Formula	Symmetry	Case	Method	¹¹B isotropic HFCC [MHz]	¹¹B anisotropic hyperfine constant b (A∥ = a + 2b) [MHz]	C$_{Q}$(¹¹B) [MHz]	N↑ − N↓ in the atom's Voronoi cell [electrons]
BN	F-43m	Mg on B's site next to Mg on B's site, charge -1, spin 1/2, about C2v symmetry, nucleus: B with 4 N at 1.51 to 1.58 Å, 2.95 Å from the atom with the most spin, mean of 4 alike	PBEsol on HSE06 geometries	-4.03	0.53	-0.45	-0.002